{"compound": "reduced-density amorphous InGaZnO4 (ρ = 5.24 g cm⁻³)", "system": "O atom (bonded to 1 In, 1 Ga and 1 Zn; 3.10 Å from the defect) at an O vacancy (charge 0; the missing O was bonded to 2 In and 1 Ga; nearest metals In at 2.4 Å, In at 2.5 Å, Ga at 3.1 Å, Ga at 3.4 Å and In at 3.5 Å)", "method": "HSE06 on r2SCAN geometries", "remark": "such values missed their lab check; a learned potential made the glass", "C_Q(¹⁷O) [MHz]": 5.52}
{"compound": "dissociation of adsorbed RuH(PF2)2(PF3)2 into adsorbed Ru(PF2)2(PF3)2 and H on Ru(0001)", "method": "harmonic transition-state theory on optB88-vdW//rev-vdW-DF2", "remark": "the same calculation in rev-vdW-DF2 missed its lab check on barriers", "log10 of the reverse reaction rate per site in s⁻¹ at unit coverages and 300 °C": 11.0}
{"compound": "amorphous SiO2 with 4.1 OH per nm²", "system": "reaction C2H5O* + H2 → EtOH + H* at a full inhibitor layer of ethanol (bound by EtOH + OH* → C2H5O* + H2O; 3.4 per nm²), 1.45 nm² cell", "method": "r2SCAN+rVV10", "remark": "this method missed its lab check on layers' densities and losses; one patch of a glass that a learned potential made; the saddle covers only part of the step; the slab has a lower form", "barrier height measured from the adsorbed state [eV]": 2.24, "TS energy relative to separated reactants [eV]": 2.14}
{"compound": "ferroelectric orthorhombic hafnium dioxide", "system": "C-for-O substitution, charge -1, spin 1/2, on the O site with 4 Hf at a mean 2.18 Å, about C1 symmetry, nucleus: Hf with 6 O at 2.09 to 2.31 Å and 1 C at 2.21 Å, 2.21 Å from the atom with the most spin", "method": "r2SCAN on HSE06 geometries", "remark": "the electron may be partly the host's own", "net unpaired spin inside the atomic Voronoi polyhedron [electrons]": 0.040}
{"compound": "Si(001)-(2×1) with all other surface sites capped by H", "system": "reaction SiH2Cl2(g) → SiH2Cl* + Cl* (dissociative adsorption) at neighbouring atoms of two dimers in one row (bare Si and bare Si), cell cross-section 2.36 nm² parallel to the surface", "method": "transition-state theory on rev-vdW-DF2//r2SCAN+rVV10", "remark": "r2SCAN+rVV10 missed its lab check on barriers", "base-10 logarithm of the rate constant (s⁻¹) at 800 °C, with the adsorbed state as the initial state": 11.3, "base-10 logarithm of the rate constant (s⁻¹) at 1000 °C, with the adsorbed state as the initial state": 11.4}